Task: estimate the hybrid DFT (HSE06) result for a nitrogen–aluminum divacancy (V_N–V_Al) in wurtzite AlN (charge +3, spin 3/2, about Cs symmetry, nucleus: Al with 4 N at 1.87 to 1.88 Å, 1.88 Å from the atom with the most spin) (remark: a state with opposed spins is lower; the ground state is unsure; the isotropic part lacks core polarization).
Answer: a_iso(²⁷Al) -10.4 MHz and ²⁷Al anisotropic hyperfine constant b (A∥ = a + 2b) 0.43 MHz

Q: What does DD-PBE0 on HSE06 geometries give for a H–Mg defect pair (Hᵢ–Mg_Al) in corundum (Al₂O₃) (charge -1, spin 1/2, about C3 symmetry, nucleus: Al with 6 O at 1.88 to 1.97 Å and 1 H at 1.91 Å, 1.91 Å from the atom with the most spin) (remark: this charge is never the stable one; the isotropic part lacks core polarization)?
A: The a_iso(²⁷Al) is -30.3 MHz and the ²⁷Al anisotropic hyperfine constant b (A∥ = a + 2b) is 3.20 MHz.